{"formula": "amorphous InGaO_x (In/Ga = 1/1)", "case": "O atom (bonded to 1 In and 2 Ga; 3.52 Å from the defect) at an O vacancy with one H 3.4 Å away (charge -1; as H on metal; the missing O was bonded to 3 In and 1 Ga; the metals nearest to the vacant site are In at 1.5 Å, In at 2.0 Å, Ga at 2.2 Å, In at 3.3 Å and Ga at 3.6 Å)", "xc": "HSE06 on r2SCAN geometries", "remark": "such values missed their lab check; a learned potential made the glass; metals trap two of the electrons, and in HSE06 such forms are almost never as stable as charge +1", "NQCC C_Q for ¹⁷O [MHz]": 4.80}
{"formula": "Sc-doped tetragonal (P42/nmc) Hf0.5Zr0.5O2 with Sc on 12.5% of cation sites and compensating vacancies on 3.12% of O sites", "case": "εxx = εyy = +2% referred to the polar phase's (111) plane, this phase's own lowest-energy orientation, one SQS realization, Hf14Zr14Sc4O62", "xc": "HSE06 on r2SCAN+rVV10 geometries", "remark": "not checked against measurements; the polar phase is strongly distorted; the tetragonal cell is distorted, and is tetragonal only on average", "highest occupied state relative to that of the polar Pca2_1 film (anion alignment) [eV]": -0.09, "conduction band edge relative to that of the polar Pca21 film, with levels aligned at the anions [eV]": 0.33}
{"formula": "Ga2O3 in the amorphous state", "case": "O atom (bonded to 3 Ga; 2.53 Å from the defect) at an O vacancy holding one H (charge -1; as H on metal; the missing O was bonded to 3 Ga; nearest metals Ga at 1.6 Å, Ga at 1.9 Å, Ga at 2.1 Å, Ga at 3.2 Å and Ga at 3.4 Å)", "xc": "HSE06 on r2SCAN geometries", "remark": "such values missed their lab check; a learned potential made the glass; metals trap two of the electrons", "NQCC C_Q for ¹⁷O [MHz]": 6.79}
{"formula": "amorphous 5:1:6 indium-gallium-zinc oxide", "case": "O atom (bonded to 1 Ga and 2 Zn; 3.37 Å from the defect) at an O vacancy (charge +2; the missing O was bonded to 1 In and 3 Zn; nearest metals Zn at 2.2 Å, In at 2.3 Å, Zn at 2.3 Å, Zn at 2.9 Å and Zn at 3.7 Å)", "xc": "r2SCAN meta-GGA", "remark": "not checked against measurements; a learned potential made the glass; includes a lasting rearrangement of the glass; without the cell's charged background, about 0.2 eV higher per unit of positive charge; with the core hole its sign may differ", "initial-state O 1s core-level binding energy shift relative to the O average in the defect-free film [eV]": 0.20, "initial-state O 1s core-level shift (CLS) from the same atom's binding energy in the pristine structure [eV]": 0.49}
{"formula": "SiH3SiH2 adsorbed on Si-terminated IrSi(011) (axes b < a < c) precovered with 5.1 F per nm²", "case": "1.57 nm² cell", "xc": "optB88-vdW//rev-vdW-DF2", "remark": "the same calculation in rev-vdW-DF2 missed its lab check on clean surfaces; a bond is so stretched that an adsorbate may be little more than its pieces", "reaction energy of formation from gaseous SiH4 and gaseous H2 [eV]": -1.64}
{"formula": "gaseous TeH(OMe)", "case": "name: hydrido(methoxo)tellurium", "xc": "binary-encounter-Bethe (BEB) theory on G0W0 levels//ωB97X-D3(BJ)", "remark": "not checked against measurements", "total cross section for ionization by electron impact at 70 eV [Å²]": 10.5, "total cross section for ionization by electron impact at 100 eV [Å²]": 9.96, "total cross section for ionization by electron impact at 200 eV [Å²]": 7.70, "total cross section for ionization by electron impact at 500 eV [Å²]": 4.44, "total cross section for ionization by electron impact at 1000 eV [Å²]": 2.67}
{"formula": "interstitial H near the interface of SiO2 on relaxed Si0.75Ge0.25(001)", "case": "d = 0.2 Å from interface 1 into Si0.75Ge0.25, q = +1: 2 Si neighbours, q = -1: 1 Si neighbours", "xc": "HISS", "remark": "one site in one model; shallow levels aren't counted; its depth differs with its charge", "stable charge state at the VBM of Si0.75Ge0.25 [e]": 1, "thermodynamically stable charge state at EF = E_CBM in Si0.75Ge0.25 [e]": -1}
{"formula": "amorphous GaZnO_x (Ga/Zn = 5/1)", "case": "O atom (bonded to 3 Ga; 2.81 Å from the defect) at interstitial H (charge -1; as H on metal; nearest metals Ga at 1.5 Å, Ga at 2.5 Å, Ga at 2.8 Å, Ga at 2.9 Å and Ga at 2.9 Å)", "xc": "r2SCAN meta-GGA", "remark": "such values missed their lab check; a learned potential made the glass; usually not the lowest form at this charge; includes a lasting rearrangement of the glass", "NQCC C_Q for ¹⁷O [MHz]": 5.72, "ηQ": 0.39}